Formula & System & Method & Remark & Result \\
\hline
cubic (zinc-blende) ZnS(110) with H₂S adsorbed two-thirds molecularly and one-third dissociatively as SH and H, at one molecule per surface Zn site & band of the S-H stretch of SH bonded to three Zn (2 modes per cell), in-plane cell area of 1.2 nm² & rev-vdW-DF2 & - & harmonic wavenumber (intensity-weighted mean) 2456 cm-1 \\
a single Ru adatom on Cu(100) with Co in a quarter of its top layer & - & r²SCAN+rVV10 & this method missed its lab check on metal adatoms; the added element's arrangement is assumed & adsorption energy from the free atom (negative if bound) -4.323 eV \\
SiCl3F adsorbed on Ni-terminated δ-Ni2Si(100) (axes b < a < c) & - & optB88-vdW//rev-vdW-DF2 & the same calculation in rev-vdW-DF2 missed its lab check & adsorption energy (negative if bound) -0.93 eV; formation energy (against HF(g), SiH4(g), HCl(g) and H2(g)) -4.69 eV \\
zircon-type HfSiO₄ & In-on-Hf substitution & r²SCAN & this charge state isn't settled & distance from the In atom to its nearest neighbour, O (charge -3) 2.16 Å; displacement of the In atom from the lattice site (charge -3) 0.16 Å \\
HfO₂:Mn (Pca2₁, 3.12% cation-site substitution, 1.56% of O sites vacant for charge balance) & unstressed, disorder represented by a single Hf₃₁MnO₆₃ quasirandom cell & HSE & not checked against measurements & mean optical permittivity 4.39 \\
aqueous cleavage of the Si-O bond of SiH3-OSiH3 (a cluster model of hydrogen silsesquioxane) by acid hydrolysis with H3O⁺ & plus 3 explicit H2O, etchant conc. 1 M, proceeding associatively & DLPNO-CCSD(T)/CBS//B3LYP-D4 plus ωB97M-V/SMD solvation & this method missed its lab check; probably too high, as the hydronium must stay beside the bond & Gibbs energy of the reactant complex relative to the separated reactants (25 °C) 39.0 kJ/mol; Gibbs energy of the first intermediate relative to the separated reactants (adduct, 25 °C) 74.7 kJ/mol; Gibbs energy of the second transition state relative to the separated reactants (H transfer, 25 °C) 77.5 kJ/mol; Gibbs energy of the second intermediate relative to the separated reactants (adduct, 25 °C) 73.2 kJ/mol; Gibbs energy of the third transition state relative to the separated reactants (Si-O breaks and H transfer, 25 °C) 78.3 kJ/mol; Gibbs energy of the product complex relative to the separated reactants (25 °C) 52.7 kJ/mol \\
monolayer MoS₂ with F_S substitutions at a density of 5.7 nm⁻² & reaction S(surface) + 1/2 F2(g) → F(surface) + 1/2 S2(g), surface area of 1.40 nm² per cell & r²SCAN+rVV10 & not checked against measurements; a rebuilt layer, which a real surface needn't reach & mean reaction energy (from zero up to this coverage) -0.48 eV \\
hydroxylated α-Al2O3(0001), with 15.3 bridging OH per nm² & surface O atom (bonded to H and 2 Al, and to Al of the adsorbate; donating 2 H bonds to O; 0.1 Å above the adsorbate-free surface's top heavy atom) beside the adsorbed product of the step O-H* + AlMe2(OiPr) → O-AlMe(OiPr)* + CH4, coverage 0.73 per nm² & r²SCAN ΔSCF on r²SCAN+rVV10 geometries & its lab check passed, but had no case like this; the product may have lower forms & core-level O 1s binding energy (from the vacuum level of the adsorbate-free surface, calibrated to one measured line) 536.22 eV; core-level O 1s binding-energy shift (relative to the substrate's own line) 1.98 eV; initial-state part of the O 1s shift (relative to the substrate's own line) 1.37 eV; final-state (screening) part of the O 1s shift (relative to the substrate's own line) 0.61 eV \\